Crystal & Symmetry & System & Theory & Remark & Result \\
\hline
bare Mo(110) & - & reaction MoCl5 → MoCl4* + Cl* at a full inhibitor layer of acetylacetone (enol) (bound by Hacac → C5H7O2* + ½ H2; 3.3 per nm²), 1.54 nm² cell, gas at 10 Pa & transition-state theory on rev-vdW-DF2//r2SCAN+rVV10 & not checked against measurements; a product has no bond to the surface, and might desorb; each molecule is taken to wait as the bound ion; from a constrained structure, not a true saddle; the adsorbed precursor is ionized, so this holds only at about one per cell; the product can fall back, so it assumes a further step that takes 1 s; the top may be a constrained point on the way into the layer; with estimated vibrations & log₁₀ of the net reaction rate per surface site (s⁻¹) at 250 °C, side reactions ignored -7.1; log₁₀ of the net reaction rate per surface site (s⁻¹) at 400 °C, side reactions ignored -8.4; log₁₀ of the net reaction rate per surface site (s⁻¹) at 550 °C, side reactions ignored -9.5 \\
vitreous HfSiO$_4$ & - & reaction Hf-O + H2O → Hf-OH + H-O of one molecule with one Hf-O bond, single reaction site picked for a low TS: breaking bond 2.1 Å, first shell of attacked Hf 5 O, first shell of leaving O 3 Hf, angles to the bond at leaving atom 97° and 108° & PBE0-D3(BJ) on r2SCAN+rVV10 geometries & the same calculation in r2SCAN+rVV10 missed its lab check on reaction energies; a learned potential made the glass; the search is unsure in glasses with a metal; the attacked bond doesn't fully break & reaction energy relative to the gas-phase molecule and the pristine glass (negative = exothermic) -0.74 eV \\
Ir(111) with adsorbed H$_2$O and no other surface species or termination layer & - & non-dissociative adsorption, θ = 0.98 nm⁻² & vdW-DF2 & the same calculation in r2SCAN+rVV10 missed its lab check & adsorption energy, defined as E(adsorbate/surface) − E(surface) − E(free adsorbate) -0.33 eV \\
atomic aluminum overlayer on the rhodium (111) surface & - & surface cell area 1.01 nm² & optB88-vdW//rev-vdW-DF2 & not checked against measurements; lies above a mixture of thinner and denser layers in rev-vdW-DF2 & adlayer formation energy per adsorbate at 4.0/nm², with bulk Al as the reference state -1.23 eV; adlayer formation energy per adsorbate at 6.0/nm², with bulk Al as the reference state -1.28 eV \\
zinc blende ZnO with Be on 4.17% of the cation sites & - & stress-free, one quasi-random Zn46Be2O48 cell & LDA & not checked against measurements & relative energy (wurtzite phase = 0) 11.4 meV per formula unit \\
vapor-phase conversion of PtCl2(CO)2 into PtH(CH3O)Cl2(CO)2 via CH3OH oxidative addition & - & - & transition-state theory with Eckart tunneling on ωB97M-V//ωB97X-D3(BJ) & this method missed its lab check on rates; may be far slower at low pressure & base-10 logarithm of the high-pressure-limit probability of reaction per collision at 100 °C -41.7; base-10 logarithm of the high-pressure-limit probability of reaction per collision at 200 °C -34.1; base-10 logarithm of the high-pressure-limit probability of reaction per collision at 300 °C -29.0; base-10 logarithm of the high-pressure-limit probability of reaction per collision at 400 °C -25.5 \\
Al(C$_2$H$_5$)$_3$Cl(a) → Al(C$_2$H$_5$)$_3$(a) + Cl(a) on Al$_3$Sc(111)-Al/Sc & - & - & r2SCAN+rVV10//rev-vdW-DF2 & this method puts whole depositions too far uphill & reaction energy with each species adsorbed separately -0.50 eV \\
amorphous In-Ga-Zn oxide (In:Ga:Zn = 10:1:1) & - & O atom (neighbours In at 2.09 Å (which has 3 O), In at 2.20 Å (5 O), In at 2.27 Å (6 O), In at 2.31 Å (6 O); 3.32 Å from the defect) at an O vacancy (charge +1; the missing O was bonded to 3 In; nearest metals In at 1.7 Å, In at 2.1 Å, In at 2.7 Å, In at 3.0 Å and In at 3.5 Å) & r2SCAN & not checked against measurements; a learned potential made the glass; the structure isn't a minimum in HSE06; this form is never the stable one in HSE06 & one-third of the trace of the ¹⁷O hyperfine tensor -34.6 MHz; ¹⁷O hyperfine principal value (smallest in magnitude) -22.8 MHz; intermediate-magnitude principal value of the ¹⁷O hyperfine tensor -23.0 MHz; largest-magnitude principal value of the ¹⁷O hyperfine tensor -58.0 MHz \\
gaseous HfF3(NMe2) & - & name: (dimethylamido)trifluorohafnium & CCSD(T)//ωB97X-D3(BJ) & not checked against measurements; a structure keeps a stray imaginary mode & adiabatic ionization energy 8.63 eV \\
Si$_2$N$_2$O & #36 & interstitial phosphorus (P$_{\mathrm{i}}$) diffusion, path: the lowest for long-range travel along one line, charge -1 & r2SCAN & a rival form or path lies close; it may have changed its form; not checked against measurements & hopping barrier for (001) biaxial strain of -2% 1.350 eV \\
vacancy of W beside O on Se's site in free-standing monolayer 2H-WSe2 & - & - & rev-vdW-DF2 & such values missed their lab check & (-/2-) charge transition level above the VBM 1.76 eV; (-/2-) charge transition level below the CBM -0.16 eV; charge-state transition energy E(-1/-2) on the absolute vacuum scale -3.56 eV \\
wurtzite GaN & P63mc & interstitial P & r2SCAN & - & nearest-neighbour P–N distance, charge state +3 1.74 Å; nearest-neighbour P–N distance, charge state +1 1.71 Å; nearest-neighbour P–N distance, charge state 0 1.62 Å; nearest-neighbour P–N distance, charge state -1 1.68 Å \\
coincidence interface of Mo(110) with N-terminated wurtzite AlN(000-1) & - & 6:5 coincidence cell, rotation angle 19.5°, AlN strained by 1.4% and -0.6% & r2SCAN+rVV10 & the same calculation in r2SCAN missed its lab check; an idealized interface & work of adhesion per unit area 4.59 J/m2 \\
amorphous MoO$_3$ slab with a surface OH density of 4.1 per nm², modeling the native oxide on molybdenum & - & reaction HfCl4 → HfCl3* + Cl*, at a gas pressure of 10 Pa, in a 1.46 nm² simulation cell & transition-state theory on HSE06-D3(BJ)//r2SCAN+rVV10 & r2SCAN+rVV10 missed its lab check on sticking probabilities; an upper limit; from a constrained structure, not a true saddle; one patch of a glass that a learned potential made; other bonds change too; the product can fall back, so it assumes a further step that takes 1 s; with estimated vibrations & log₁₀ of the net reaction rate per surface site (s⁻¹) at 150 °C, side reactions ignored -1.6; log₁₀ of the net reaction rate per surface site (s⁻¹) at 250 °C, side reactions ignored -4.0; log₁₀ of the net reaction rate per surface site (s⁻¹) at 350 °C, side reactions ignored -5.6; log₁₀ of the net reaction rate per surface site (s⁻¹) at 450 °C, side reactions ignored -6.7 \\
neutral P atom interacting with a neutral V atom in vacuum & - & lowest state identified, atoms colliding head-on, vs. initial relative kinetic energy & scalar-relativistic MP2 & not checked against measurements; less sure, as one determinant describes the pair poorly & r$_{min}$ at 30 eV 1.163 Å \\
the gas-phase ion-pair formation e⁻ + SiCl(NMe2)2 → SiCl(NMe2)⁺ + NMe2⁻ + e⁻ & - & - & PBE0-D3(BJ)//ωB97X-D3(BJ) & not checked against measurements & thermochemical threshold at 0 K 10.02 eV \\
Ge(111) surface with each topmost Ge atom bonded to one F atom & - & etch step (*Ge)3GeF + HF(g) → (*Ge)2GeF2 + *GeH (HF breaking the Ge-Ge back bond), 1.25 nm² surface cell & HSE06-D3(BJ)//r2SCAN+rVV10 with a ωB97M-V cluster correction & r2SCAN+rVV10 missed its lab check on barriers; a structure isn't fully relaxed & relative TS energy (separated reactants = 0) 1.81 eV \\
Fe-substituted polar orthorhombic HfO$_2$ with Fe on 6.25% of cation sites and 1.56% of the O sites vacant to compensate it & - & stress-free, one Hf$_{30}$Fe$_2$O$_{63}$ SQS, monodomain, 1 = long axis, 3 = polarization direction with fluorite as the nonpolar reference & LDA & not checked against measurements & piezoelectric strain coefficient d$_{33}$ -2.7 pm/V; piezoelectric strain coefficient d$_{31}$ -3.2 pm/V; piezoelectric strain coefficient d$_{32}$ -2.0 pm/V; piezoelectric strain coefficient d$_{15}$ -3.2 pm/V; piezoelectric strain coefficient d$_{24}$ 7.7 pm/V; effective piezoelectric coefficient d33,f of a clamped film along c -4.37 pm/V \\
AlMe3 adsorbed on α-cristobalite SiO2(101) with 4.9 Si-CH3 per nm² & - & non-dissociative adsorption, θ = 0.61 nm⁻² & r2SCAN+rVV10 & - & closest nonbonded contact between adsorbate Al and surface H 2.36 Å \\
pristine CoSi$_2$(111) terminated by a complete Si–Co–Si triple layer & - & surface Co atom (bonded to 7 Si, and to Si of the adsorbate; 0.6 Å below the adsorbate-free surface's top heavy atom) beside intact adsorbed SiH2, coverage = 0.91/nm2 & r2SCAN on r2SCAN+rVV10 geometries & - & ground-state partial charge on Co from Bader analysis -1.16 e; final-state Bader charge of Co, including the core-hole charge -0.83 e \\
gas-phase dissociation IrCp(PH3) → IrCp + PH3 & - & - & ωB97M-V//ωB97X-D3(BJ) & not checked against measurements & BDE at 0 K 2.29 eV \\
amorphous In-Zn-O with In:Zn = 1:3 & - & Zn atom (bonded to 4 O; 3.56 Å from the defect) at interstitial H (charge -1; as H on metal; nearest metals Zn at 1.6 Å, Zn at 1.8 Å, Zn at 1.8 Å, Zn at 2.5 Å and Zn at 3.3 Å) & LAK on r2SCAN geometries & such values missed their lab check; a learned potential made the glass; usually not the lowest form at this charge & ⁶⁷Zn C_Q -14.3 MHz \\
zinc-blende AlAs & F-43m & In on Al's site & HSE06 & - & nearest-neighbour In–As distance, charge state 0 2.58 Å; In displacement from the ideal lattice site, charge state 0 0.04 Å \\
β-Si$_3$N$_4$ (0001) facet functionalized with NH$_2$ at 6.0/nm² and NH at 6.0/nm² & - & surface Si atom (bonded to 3 N, and to O of the adsorbate; 1.4 Å below the adsorbate-free surface's top heavy atom) beside reacted butanal (turned into C4H10NO (with NH2 from the slab, on Si)), coverage = 0.67/nm2 & PBEsol ΔSCF on r2SCAN+rVV10 geometries & its lab check passed, but had no case like this; other products may be lower & Si 2p3/2 XPS peak position on a binding-energy scale zeroed at the adsorbate-free surface's vacuum level and calibrated with one measured line 104.94 eV; Si 2p3/2 BE shift from the substrate signal 0.39 eV \\
Al & #225 & substitutional titanium & PBEsol & this method missed its lab check & principal value of the isotropic elastic dipole tensor, P (positive = expansive) -0.5 eV \\
amorphous InGaZnO$_4$ cooled from the melt at 3 K/ps & - & O atom (bonded to 2 In and 1 Ga; 3.17 Å from the defect) at interstitial H (charge +1; as a hydroxyl; nearest metals Ga at 2.5 Å, Ga at 2.5 Å, In at 2.7 Å, In at 2.7 Å and In at 3.0 Å) & HSE06 on r2SCAN geometries & such values missed their lab check; a learned potential made the glass & ¹⁷O quadrupolar coupling constant C_Q 5.93 MHz \\
monoclinic HfO$_2$ & #14 & hydrogen interstitial adjacent to a nitrogen interstitial, charge 0, C1 symmetry, local vibrational mode: the 3rd highest of 4, a bend or wag of H across its bond to N & PBEsol at r2SCAN's lattice & - & vibrational frequency in the harmonic approximation 961 cm^-1 \\
oxygen vacancy near the a-HfO$_2$/a-In$_2$O$_3$ interface & - & 1.6 Å into the amorphous In2O3 from interface 2, total charge +1, reaction: H in the O vacancy → the vacancy + H on a nearby anion & HISS + transition-state theory with a kT/h prefactor & one path at one site in one model; an end point may not be fully relaxed; the products have a lower arrangement; not checked against measurements & log10(k$_{rev}$/s⁻¹) with zero-point energy correction at 125 °C 8.7; log10(k$_{rev}$/s⁻¹) with zero-point energy correction at 400 °C 10.7 \\
oxygen interstitial near the heterointerface of an amorphous Al$_2$O$_3$ film on amorphous InGa$_3$Zn$_2$O$_8$ & - & depth of 1.6 Å in amorphous InGa$_3$Zn$_2$O$_8$ from interface 2, 1 O neighbor(s) in charge state +2, 2 Ga and 1 Zn neighbor(s) in charge state -2 & r2SCAN & one site in one model; shallow levels aren't counted; includes a wider rearrangement of the stack & most stable defect charge state with the Fermi energy at the amorphous InGa$_3$Zn$_2$O$_8$ valence-band edge 2 e; thermodynamically stable charge state for E$_F$ at the a-InGa$_3$Zn$_2$O$_8$ CBM -2 e \\
Sn$_3$NiSr & #107 & relaxed using the r2SCAN functional & r2SCAN + Boltzmann transport with a constant mean free path & this method missed its lab check; the bands' parts of the mean Hall coefficient nearly cancel, so unequal scattering could change even its sign & n$_H$(295 K) from the magnitude of the mean Hall coefficient 6.81 ×10²² cm⁻³; Hall mobility at 295 K divided by the mean free path in nm 0.466 cm² V⁻¹ s⁻¹ \\
gaseous AsI3 & - & name: arsenic triiodide & CCSD(T)//ωB97X-D3(BJ) & - & vertical ionisation energy (VIE) 9.01 eV \\
B2* → 2 B* on Si-terminated tetragonal MoSi$_2$(112) & - & - & rev-vdW-DF2 & this method missed its lab check; the surface itself rearranges; the barrier may be far too high, as the path may not begin at the reactant's lowest pose; only an estimate, as no saddle converged & barrier height from the adsorbed reactant to the transition state 0.98 eV \\